- CaIr₂O₆ (P3̄1m): DFT (LDA) (remark: doubtful: it includes the strain energy of another functional's geometry) ΔHf -1.59 eV atom⁻¹
- Sc₃InYN₅ (R3m): DFT-PBEsol ΔHf -1.53 eV atom⁻¹